DFT results

compound, system, functional, remark, reaction energy of the ligand uptake step [eV]
β-ZrF₄ (100) surface, "reaction Zr(CH3)* + F* + CH4(g) → Zr(CH3)2* + HF(g) at a top Zr atom (originally bonded to 6 F), 1.54 nm² slab cell", rev-vdW-DF2//r2SCAN+rVV10, not checked against measurements, 2.54